DFT results

AgCu$_9$(110) surface in P4/mmm, 7.3 Å thick film
functional: LDA
calculated band gap: 0.00 eV

Y$_4$N$_2$Te$_3$(010) surface in C2/m, 8.1 Å thick film
functional: r2SCAN
electron affinity: 2.88 eV

Mn$_{23}$C$_6$ in Fm$\bar{3}$m, Cu replacing Mn (CuMn) (12-fold site), sublattice concentration 1/23
functional: PBEsol+DMFT
maximum long-time d-shell magnetic moment in the paramagnetic phase: 1.154 μ_B
max. d-shell μ$_{inst}$: 2.446 μ_B

Ba$_2$WO$_5$ in Pnma, Au replacing W (AuW), sublattice concentration 1/4
functional: PBEsol
remark: doubtful
cell spin magnetic moment: 0.495 μ_B
largest on-site spin moment: 0.110 μ_B

In$_2$AsPS$_4$Se$_4$ in C2
functional: HSE06
remark: doubtful: it includes the strain energy of another functional's geometry
mixing enthalpy with respect to C2 InPS$_2$Se$_2$ and C2 InAsS$_2$Se$_2$: 0.845 meV per atom

Tl4ZrTe4 in C2/m
functional: PBEsol
remark: doubtful: the gap is so narrow that the bands may be inverted
average electron effective mass: 0.34 m_e

Co$_2$Zn$_2$SnSi in Amm2
functional: rSCAN
N(E) within ~0.4 eV of E$_F$: 0.563 states/eV per atom

HfSe3 in P21/m, sheet, 3 layers
functional: LDA
electron affinity: 5.14 eV

BeTlCl3 in C2/m, (001) surface, 10.5 Å film
functional: PET-OMat-S (machine-learned potential)
surface energy: 0.02 J m-2

YHf2Rh3 in P4/mmm
functional: PET-OMat-S (machine-learned potential)
remark: without LO-TO splitting
highest phonon wavenumber at q = 0 (without LO–TO splitting): 171 1/cm

Ga$_3$B$_2$P$_3$Sb$_2$(11$\bar{2}$0) surface in R3m, 5.6 Å thick film
functional: LDA
electron affinity: 4.80 eV

Sc$_2$CuGa$_2$ in C2/m
functional: HSE06
N(E) within ~0.4 eV of E$_F$: 0.426 states/eV per atom

Hf$_3$Zr$_2$S$_5$Se$_5$ in Cm, 2D sheet, number of layers: 1
functional: rev-vdW-DF2
electron affinity: 5.31 eV

BaCoP2O7 in P-1, Si substituting for P (site 1 of 2), 1 in 12
functional: HSE06
calculated energy of the lowest unoccupied state relative to the highest occupied state: 0.752 eV
cell spin magnetic moment: 19 μ_B
largest on-site spin moment: 3.119 μ_B

Sc$_5$In$_3$N$_8$ in P2/m, neutral Sc vacancy (VSc) (site 2 of 4), supercell size: 32 atoms, reference: pure elements
functional: r2SCAN+D3(BJ)-ATM
formation energy: 10.03 eV

Ag$_2$AuIn in P3m1
functional: PBEsol
calculated band gap: 0.00 eV

LaCo in P6$_3$/mmc
functional: r2SCAN
N(E) within ~0.4 eV of E$_F$: 0.600 states/eV per atom
spin polarization around the Fermi energy: 11.32 %
largest on-site spin moment: 1.062 μ_B

MgSnFeF6 in C2, (100) surface, 10.5 Å film
functional: r2SCAN
valence band maximum below the vacuum level: 4.12 eV

orthorhombic beryllium silicon nitride, Ag replacing Si (AgSi), sublattice concentration 1/8
functional: r2SCAN+D3(BJ)-ATM
cell spin magnetic moment: 3 μ_B
largest on-site spin moment: 0.530 μ_B

Ba$_2$Y$_2$Ge$_2$O(100) surface in I4/mmm, 4.6 Å thick film
functional: r2SCAN
surface energy: 0.82 J m-2

Hf2TiSnTe6S2 in P2/m
functional: r2SCAN+D3(BJ)
density: 6.454 g/cm^3
average nearest-neighbor distance ⟨d$_{NN}$⟩: 2.679 Å
a-axis length: 9.276 Å
b-axis length: 3.830 Å
lattice parameter c: 9.799 Å
interaxial angle β in the conventional cell: 90.17 °

SrRuPb$_2$O$_6$(001) surface in P2$_1$/c, 8.3 Å thick film
functional: PBEsol
N(E) within ~0.2 eV of E$_F$: 0.347 states/eV per atom
spin polarization around the Fermi energy: -13.03 %
largest on-site spin moment: 0.292 μ_B

Sn$_2$GeSe$_3$ in P3m1
functional: HISS
average electron effective mass: 0.30 m_e

Ti$_3$Te$_4$, (110) thin film, with a thickness of about 7 Å
functional: LDA
N(E) within ~0.2 eV of E$_F$: 0.972 states/eV per atom

Ta10CuPd in P-1
functional: r2SCAN+SOC
volume per atom: 17.3 Å³ per atom

VWAsP(010) surface in Pmn2$_1$, 11.4 Å thick film
functional: r2SCAN
average nearest-neighbor distance ⟨d$_{NN}$⟩: 2.436 Å
film thickness (nucleus to nucleus): 10.58 Å
minimum nearest-neighbour distance: 2.356 Å

Sr$_8$In$_2$P in P$\bar{1}$, neutral Sr vacancy (VSr) (7-fold site), supercell size: 33 atoms, reference: pure elements
functional: r2SCAN+rVV10+SOC
remark: doubtful: it includes the strain energy of another functional's geometry
formation energy: 1.72 eV

CdHg$_3$Se$_2$Te$_2$(11$\bar{2}$0) surface in R3m, 11.2 Å thick film
functional: LDA
electron affinity: 4.74 eV

BaCaMg in C2/m
functional: r2SCAN
a-axis length: 12.24 Å
b-axis length: 7.107 Å
lattice parameter c: 7.489 Å

Ni$_4$CuSn(100) surface in C2/m, 11.5 Å thick film
functional: vdW-DF
WF: 3.95 eV

ScAlGe, (100) thin film, ~8 Å thick, indexed on the ordered crystal's axes
functional: PBEsol
N(E) within ~0.2 eV of E$_F$: 0.521 states/eV per atom

MgCdHgS$_3$ in Cm, neutral Cd-on-Mg antisite (CdMg) (site 2 of 2), 24 atoms per supercell
functional: r2SCAN
mean outward displacement of first-shell atoms from the defect site: 0.075 Å
largest displacement magnitude among host-lattice atoms: 0.096 Å